Simulation summary

* reactant complex of the gas-phase oxygen transfer Ir(EtCp)(CO) + N2O → IrO(EtCp)(CO) + N2, S = 1: ωB97M-V//ωB97X-D3(BJ) (remark: not checked against measurements; strong spin-orbit coupling is left out) enthalpy at 298 K relative to the separated reactants -16.0 kJ/mol
* product adduct in the gas-phase ligand-exchange reaction of RuF5 with BCl3 to give RuClF4 and BCl2F, quartet: PBE0-D3(BJ)//ωB97X-D3(BJ) (remark: not checked against measurements) enthalpy at 298 K relative to the separated reactants -123.3 kJ/mol
* the product complex of the gas-phase abstraction Rh(EtCp)(chd) + F → Rh(cyclo[CH2CHCHCHCHCH])(EtCp) + HF, doublet; chd: 1,3-cyclohexadiene: r²SCAN-D4//ωB97X-D3(BJ) (remark: not checked against measurements) enthalpy at 298 K relative to the separated reactants -258.8 kJ/mol
* reactant complex of the gas-phase oxidative addition Rh(C2H4)Cp + PH3 → RhH(C2H4)(PH2)Cp, S = 0: ωB97M-V//ωB97X-D3(BJ) (remark: not checked against measurements) enthalpy at 298 K relative to the separated reactants -158.3 kJ/mol
* AlCl3···HBr precursor complex on the gas-phase protolysis pathway to AlBrCl2 + HCl, singlet: ωB97M-V//ωB97X-D3(BJ) (remark: not checked against measurements) enthalpy at 298 K relative to the separated reactants -34.1 kJ/mol
* reactant complex of the gas-phase ligand exchange NbCp(CO)4 + AlCl3 → NbCl(CO)4 + AlCpCl2, S = 0: ωB97M-V//ωB97X-D3(BJ) (remark: not checked against measurements) enthalpy at 298 K relative to the separated reactants -75.5 kJ/mol
* the reactant complex of the gas-phase abstraction Rh(EtCp)(CO)2 + F → Rh(cyclo[C(CHCH3)CHCHCHCH])(CO)2 + HF, doublet: r²SCAN-D4//ωB97X-D3(BJ) (remark: not checked against measurements) enthalpy at 298 K relative to the separated reactants -201.1 kJ/mol
* reactant complex of the gas-phase abstraction Ru(MeCp)2 + NH2 → Ru(cyclo[C(CH2)CHCHCHCH])(MeCp) + NH3, doublet state: ωB97M-V//ωB97X-D3(BJ) (remark: not checked against measurements) enthalpy at 298 K relative to the separated reactants -9.1 kJ/mol